DFT results

anatase TiO2 in I41/amd, Cr on Ti's site, net spin 1 μB at charge +1 and 2 μB at charge 0 by HISS (remark: the host also self-traps holes; such values missed their lab check) => vertical emission energy if radiative (hole capture at charge 0) 0.09 eV, vertical photoionization energy (hole release from charge +1) 2.76 eV
α-quartz silicon(IV) oxide, Al-Ge pair (AlSi–GeSi), total magnetic moment 2 μB for q = +1 and 1 μB for q = 0, metastable configuration at q = +1 by r2SCAN (remark: the pair isn't bound at some charges; one charge would lose its carrier to a band; depends on the cell's size; such energies were too low in their lab check) => vertical emission energy if radiative (electron capture at charge +1) 6.42 eV, vertical photoionization energy (hole release from charge +1) 0.19 eV
alpha-aluminum(III) oxide, W interstitial (W_i), μ_tot(q = +5) = 1 μB, μ_tot(q = +4) = 0 μB by r2SCAN (remark: one charge is never the lowest (negative U); the same atoms are lower as another defect; it has rearranged away from the named sites; a lower electronic state was found; an unsure charge correction; such energies were too low in their lab check) => vertical emission energy if radiative (electron capture at charge +5) 3.48 eV, vertical photoionization energy (electron release from charge +4) 7.02 eV, vertical emission energy if radiative (hole capture at charge +4) 0.13 eV, vertical photoionization energy (hole release from charge +5) 3.67 eV
bixbyite diindium trioxide in Ia-3, #206, Mg-vacancy pair (MgIn–VIn), at In sites with 6 O neighbors (average 2.18 Å) and 6 O neighbors (average 2.19 Å), spin moment 2 μB in the 0 charge state and 1 μB in the -1 charge state by HISS (remark: the host also self-traps holes; such values missed their lab check) => vertical emission energy if radiative (hole capture at charge -1) 0.44 eV
beta-gallium sesquioxide, S-vacancy pair (SO–VGa), Ga site with 4 O neighbours at a mean 1.84 Å and O site with 3 Ga neighbours at a mean 1.87 Å, magnetic moment 1 μ_B at q = +2 and 0 μ_B at q = +1, metastable configuration at q = +1 by HISS (remark: it has rearranged away from the named sites; one charge is never the lowest (negative U); the same atoms are lower as another defect; the host also self-traps holes; such values missed their lab check) => vertical emission energy if radiative (hole capture at charge +1) 1.93 eV
4H-SiC in P63mc, vacancy of C next to interstitial H, on the quasi-cubic site of C, net spin 1 μB at charge +2 and 0 μB at charge +1, in a metastable form at charge +2 by HSE06 (remark: one charge is never the lowest (negative U); such energies were too low in their lab check) => vertical emission energy if radiative (electron capture at charge +2) 1.65 eV, vertical photoionization energy (hole release from charge +2) 1.49 eV
gallium mononitride (GaN), Be-Mg pair (BeGa–MgGa), μ_tot(q = -1) = 1 μB, μ_tot(q = -2) = 0 μB by DD-r²SCAN (remark: the pair isn't bound at some charges; such values missed their lab check) => vertical emission energy if radiative (electron capture at charge -1) 1.74 eV, vertical photoionization energy (hole release from charge -1) 1.95 eV
magnesium monoxide (MgO), Nb incorporated on the Mg sublattice (NbMg), μ_tot(q = +2) = 1 μB, μ_tot(q = +1) = 2 μB by HSE06 (remark: such energies were too low in their lab check) => vertical emission energy if radiative (electron capture at charge +2) 1.61 eV, vertical photoionization energy (electron release from charge +1) 4.16 eV, vertical emission energy if radiative (hole capture at charge +1) 2.38 eV, vertical photoionization energy (hole release from charge +2) 4.93 eV
hafnium zirconate (HfZrO4) in Pc, #7, Au incorporated on the Hf sublattice (AuHf), μ_tot(q = -2) = 1 μB, μ_tot(q = -3) = 0 μB by HSE06 (remark: it has rearranged away from the named sites; such energies were too low in their lab check) => vertical emission energy if radiative (electron capture at charge -2) 0.88 eV, vertical photoionization energy (electron release from charge -3) 4.01 eV
rutile germanium(IV) oxide, Ge monovacancy (VGe), μ_tot(q = 0) = 2 μB, μ_tot(q = -1) = 1 μB by r2SCAN (remark: the same atoms are lower as another defect; the spin is unsure; such energies were too low in their lab check) => vertical emission energy if radiative (electron capture at charge 0) 0.67 eV, vertical photoionization energy (electron release from charge -1) 2.41 eV, vertical emission energy if radiative (hole capture at charge -1) 0.09 eV, vertical photoionization energy (hole release from charge 0) 1.84 eV
monoclinic ZrO2 in P21/c, Au on Zr's site, net spin 1 μB at charge -2 and 0 μB at charge -3, in a metastable form at charge -3 by HSE06 (remark: such energies were too low in their lab check) => vertical emission energy if radiative (electron capture at charge -2) 0.33 eV, vertical photoionization energy (electron release from charge -3) 3.12 eV
tetragonal SrTiO3 in I4/mcm, Cu on Ti's site, net spin 2 μB at charge -1 and 1 μB at charge -2 by HISS (remark: depends on the cell's size; may include a distortion of the host itself; such values missed their lab check) => vertical emission energy if radiative (electron capture at charge -1) 1.56 eV, vertical photoionization energy (electron release from charge -2) 3.71 eV, vertical emission energy if radiative (hole capture at charge -2) 0.35 eV, vertical photoionization energy (hole release from charge -1) 2.50 eV
gallium monophosphide (GaP), Ir incorporated on the Ga sublattice (IrGa), μ_tot(q = +2) = 0 μB, μ_tot(q = +1) = 1 μB by HISS (remark: such values missed their lab check) => vertical emission energy if radiative (electron capture at charge +2) 2.08 eV, vertical photoionization energy (electron release from charge +1) 2.51 eV, vertical photoionization energy (hole release from charge +2) 0.46 eV
elemental silicon (Si), Ru interstitial (Ru_i), μ_tot(q = +1) = 1 μB, μ_tot(q = 0) = 2 μB by DD-r²SCAN (remark: such values missed their lab check) => vertical emission energy if radiative (electron capture at charge +1) 1.05 eV, vertical photoionization energy (electron release from charge 0) 1.10 eV, vertical photoionization energy (hole release from charge +1) 0.09 eV
aluminium arsenide (AlAs), As monovacancy (VAs), μ_tot(q = 0) = 1 μB, μ_tot(q = -1) = 0 μB by r2SCAN (remark: one charge is never the lowest (negative U); such energies were too low in their lab check) => vertical emission energy if radiative (electron capture at charge 0) 0.15 eV, vertical photoionization energy (electron release from charge -1) 1.18 eV, vertical emission energy if radiative (hole capture at charge -1) 0.63 eV, vertical photoionization energy (hole release from charge 0) 1.66 eV
zinc-blende SiGe, germanium divacancy (VGe–VGe), ordered compound, not a random alloy, M_tot(q = 0) = 0 μB, M_tot(q = -1) = 1 μB by DD-r²SCAN (remark: the same atoms are lower as another defect; the spin is unsure; may be a broken-symmetry spin state; such values missed their lab check) => vertical emission energy if radiative (electron capture at charge 0) 0.49 eV, vertical photoionization energy (electron release from charge -1) 0.85 eV, vertical emission energy if radiative (hole capture at charge -1) 0.24 eV, vertical photoionization energy (hole release from charge 0) 0.61 eV
cubic yttrium sesquioxide in Ia-3, #206, Ni incorporated on the Y sublattice (NiY), Y site with 6 O ligands, mean bond length 2.28 Å, net spin moment 2 μB when the charge is -1 and 1 μB when it is -2, metastable geometry at charge -2 by DD-r²SCAN (remark: the host also self-traps holes; such values missed their lab check) => vertical emission energy if radiative (hole capture at charge -2) 3.90 eV
hexagonal La2O3 in P-3m1, C on O's site, net spin 2 μB at charge +2 and 1 μB at charge +1 by HISS (remark: one charge is never the lowest (negative U); such values missed their lab check) => vertical emission energy if radiative (electron capture at charge +2) 1.18 eV, vertical photoionization energy (electron release from charge +1) 3.36 eV
m-hafnium(IV) oxide, Fe interstitial (Fe_i), μ_tot(q = +2) = 4 μB, μ_tot(q = +1) = 3 μB by HISS (remark: the host also self-traps holes; such values missed their lab check) => vertical emission energy if radiative (hole capture at charge +1) 3.07 eV, vertical photoionization energy (hole release from charge +2) 5.09 eV
cubic calcium difluoride, Na incorporated on the Ca sublattice (NaCa), μ_tot(q = 0) = 1 μB, μ_tot(q = -1) = 0 μB by HSE06 (remark: such energies were too low in their lab check) => vertical emission energy if radiative (electron capture at charge 0) 4.82 eV, vertical photoionization energy (hole release from charge 0) 4.62 eV
rhombohedral LaAlO3 in R-3c, Bi on Al's site, net spin 0 μB at charge +2 and 1 μB at charge +1 by HISS (remark: one charge is never the lowest (negative U); such values missed their lab check) => vertical emission energy if radiative (electron capture at charge +2) 0.82 eV, vertical photoionization energy (electron release from charge +1) 3.84 eV, vertical emission energy if radiative (hole capture at charge +1) 2.32 eV, vertical photoionization energy (hole release from charge +2) 5.34 eV
wurtzite AlN in P63mc, Re on Al's site, net spin 1 μB at charge +3 and 2 μB at charge +2 by HSE06 (remark: such energies were too low in their lab check) => vertical emission energy if radiative (electron capture at charge +3) 4.23 eV, vertical photoionization energy (hole release from charge +3) 1.36 eV
cadmium(II) telluride (CdTe), Ge incorporated on the Cd sublattice (GeCd), μ_tot(q = +2) = 0 μB, μ_tot(q = +1) = 1 μB by HISS (remark: such values missed their lab check) => vertical emission energy if radiative (electron capture at charge +2) 0.71 eV, vertical photoionization energy (electron release from charge +1) 1.57 eV, vertical emission energy if radiative (hole capture at charge +1) 0.28 eV, vertical photoionization energy (hole release from charge +2) 1.14 eV
beta-trisilicon tetranitride, Hf-O pair (Hf_Si–O_i), total magnetic moment 1 μB for q = -1 and 0 μB for q = -2, metastable configuration at q = -2 by HISS (remark: one charge is never the lowest (negative U); such values missed their lab check) => vertical emission energy if radiative (electron capture at charge -1) 2.18 eV, vertical photoionization energy (electron release from charge -2) 5.19 eV, vertical emission energy if radiative (hole capture at charge -2) 1.43 eV, vertical photoionization energy (hole release from charge -1) 4.44 eV